DFT results

At the r²SCAN level, an O atom (bonded to 3 In and 1 Ga; 3.49 Å from the defect) at an O vacancy holding two H (charge +2; as one H on metal and a hydroxyl; the missing O was bonded to 1 In and 2 Ga; nearest metals Ga at 2.0 Å, Ga at 2.1 Å, In at 2.4 Å, In at 3.0 Å and Ga at 3.7 Å) in amorphous InGaO_x (In/Ga = 2/1) (remark: such values missed their lab check; a learned potential made the glass) shows a quadrupole coupling C_Q of ¹⁷O of 2.32 MHz and a field-gradient asymmetry η of 0.60.

At the r²SCAN level, Au on Ge's site at the 90° Shockley partial in Ge (space group Fd-3m) (Burgers vector 1/6⟨112⟩, line along ⟨110⟩, glide plane (111), core structure: glide set, with the double-period reconstruction, one defect per 16.1 Å of line) (remark: this method missed its lab check in Si) shows a binding energy to the dislocation (positive if they attract, charge -1) of 1.29 eV.

According to r²SCAN, an oxygen vacancy close to the interface between SiO2 and the polar faces of 4H-SiC (model 3) (0.6 Å into the amorphous SiO2 from interface 2, the C face, (000-1), of 4H-SiC against SiO2, total charge +1, reaction: among the atoms of Si-H-C, a step that breaks C-H and Si-H and forms C-Si and O-H) (remark: one path at one site in one model; a more direct path may be much lower; the reactants have a lower arrangement; the products have a lower arrangement; only H's modes are counted; not checked against measurements) has a zero-point correction to the forward barrier (with hydrogen) of -0.119 eV, a zero-point correction to the forward barrier (with deuterium) of -0.084 eV, a zero-point correction to the reverse barrier (with hydrogen) of -0.134 eV, a zero-point correction to the reverse barrier (with deuterium) of -0.095 eV, a zero-point correction to the reaction energy (with hydrogen) of 0.015 eV and a zero-point correction to the reaction energy (with deuterium) of 0.010 eV.

According to r²SCAN+rVV10 on rev-vdW-DF2 geometries, an ordered monolayer of the sulfonic acid C12H26O3S (R-SO3H → RSO3* + ½ H2, R = dodecyl) on bare (111)-oriented aluminum surface (remark: this kind of calculation missed its lab check) has a packing density with the lowest energy per molecule (out of 3.63, 4.15 and 4.84) of 3.63 molecules/nm².

According to RPBE//rev-vdW-DF2, the reaction cyclo[CH2CHCHCHCHCH]* → C6H6* + H* on Al/Ru-terminated RuAl(110) (remark: not checked against measurements) has a reaction energy (each species adsorbed separately) of -0.36 eV.

According to HSE06-D3(BJ)//r²SCAN+rVV10, the reaction O-H* + ZnMe2 → O-ZnMe* + CH4 (first ligand exchange) on hydroxylated α-Al2O3(0001) surface with 15.3 nm⁻² of bridging OH (simulation box cross-sectional area: 1.37 nm2) (remark: not checked against measurements) has an adsorption energy before reaction (negative if bound) of -0.80 eV, a reaction energy (from the separated reactants to the separated products) of -1.42 eV, a reaction energy (from the separated reactants to the adsorbed products, before desorption) of -1.61 eV and a desorption energy of the gaseous product of 0.18 eV.

According to PBEsol at r²SCAN's lattice, Mn on Ga's site next to P on N's site in wurtzite GaN (space group P63mc) (charge 0, C3v symmetry) has a bond length P-Mn (at the defect) of 2.191 Å.

According to HSE06, Ag on Si's site in α-quartz SiO2 (space group P3221) (net spin 1 μB at charge -2 and 0 μB at charge -3, in a metastable form at charge -2) (remark: an unsure charge correction; such energies were too low in their lab check) has a vertical emission energy if radiative (electron capture at charge -2) of 0.48 eV, a vertical photoionization energy (electron release from charge -3) of 3.42 eV, a vertical emission energy if radiative (hole capture at charge -3) of 4.40 eV and a vertical photoionization energy (hole release from charge -2) of 7.34 eV.